Computed values

## diffusion of V_Ir along the Σ3 (111) symmetric tilt grain boundary with a [1$\bar{1}$0] tilt axis in CsCl-type IrAl
RPBE results
remark: not checked against measurements
defect segregation energy with respect to bulk IrAl (negative = bound): 1.22 eV

## diffusion of the interstitial H along the coincidence interface of IrAl(110) with Ta-terminated WC-type TaN(0001), matched at 9:16 surface cells, rotated by 5.9°, TaN strained by -0.4% and -4.2%
DFT-r2SCAN results
remark: this method missed its lab check; an idealized interface
defect segregation energy with respect to bulk IrAl (negative = bound): -1.64 eV